Simulation summary

O-covered Mo(110) (0.50 ML, threefold sites, 2×1), surface Mo atom (bonded to 2 O and 10 Mo, and to Cl of the adsorbate; 1.1 Å below the adsorbate-free surface's top heavy atom) beside reacted SiHCl3 (split into Cl2HSi (on O) and Cl (on Mo)), surface coverage 0.89 nm⁻² by PBEsol ΔSCF on r2SCAN+rVV10 geometries (remark: its lab check passed, but had no case like this; other products may be lower) -> Mo 3d5/2 binding energy (referenced to the Fermi level, calibrated to one measured line) 228.27 eV, molybdenum 3d5/2 core-electron binding energy shift (ΔCEBE) from the same level in the substrate 0.37 eV